First-principles data

the gas-phase dissociative electron attachment e⁻ + Sc(OMe)3 → Sc(OMe)2 + OCH3⁻ by ωB97M-V//ωB97X-D3(BJ) (remark: not checked against measurements) => 0 K thermochemical threshold energy 3.37 eV
ReO₂F + F⁻ channel of DEA to gaseous ReO₂F₂ by PBE0-D3(BJ)//ωB97X-D3(BJ) (remark: not checked against measurements) => 0 K thermochemical threshold energy 1.05 eV